Simulation summary

| Formula | Case | Method | Remark | Result |
|---|---|---|---|---|
| Nb(CH₃)₃Cl₂ adsorbed on the CH₃-precovered Si-terminated NbSi₂(10-12) surface (6.5 CH₃/nm²) | slab area 1.53 × 10⁻¹⁴ cm² per cell | rev-vdW-DF2 | this method missed its lab check on clean surfaces; the surface itself rearranges; may include a further rebuilding of the surface | ΔE_ads (negative for stable adsorption) -0.54 eV |
| Si(111), with one H on each top Si atom, then modified (H replaced by I: 5.2 per nm²) | recoil ejection of SiI from the surface, kick along the outward normal to the group SiI as a whole, which has 3 Si-Si bonds to the surface and whose Si lies 2.45 Å below the highest atom, 1.15 nm² cell at 0 K, one trajectory after a recoil of 29.17 eV, the departing fragment being the kicked atoms with any ligands that hung on them, less any that have broken away | r2SCAN molecular dynamics | - | local magnetic moment of the ejected fragment (atomic spheres) at 8.77 fs 0.00 μB; local magnetic moment of the ejected fragment (atomic spheres) at 17.8 fs 0.00 μB; local magnetic moment of the ejected fragment (atomic spheres) at 26.93 fs 0.00 μB; local magnetic moment of the ejected fragment (atomic spheres) at 36.19 fs 0.00 μB; local magnetic moment of the ejected fragment (atomic spheres) at 45.59 fs 0.00 μB; local magnetic moment of the ejected fragment (atomic spheres) at 55.16 fs 0.13 μB |